First-principles data

GaAlSeS2 (Cm) by PBEsol => enthalpy of mixing ΔH_mix from the Cm end members GaAlS₃ and GaAlSe₃ -1.273 meV atom⁻¹
ordered GaAlSe₂.₅S₀.₅ (Cm, #8) by rev-vdW-DF2 (remark: doubtful: it includes the strain energy of another functional's geometry) => enthalpy of mixing ΔH_mix from the Cm end members GaAlS₃ and GaAlSe₃ 4.706 meV atom⁻¹